First-principles data

MnSnN2 (Pna21, #33) by r²SCAN → largest atomic moment 3.87 μB, magnetisation 0.00 T, lead of parallel spins over the best other order -154 meV per magnetic atom
Cu3TeS3Cl (R3m, #160) by r²SCAN → net moment 0.00 μB/atom
K3CoO4 (Pnma) by r²SCAN+U → volume 16.8 Å³/atom
Li5TiAg4 (P4/nmm, #129) by r²SCAN → density 5.23 g/cm³, energy above competing phases 24 meV/atom, cohesive energy 2.52 eV/atom, states at Fermi level 0.35 per eV per atom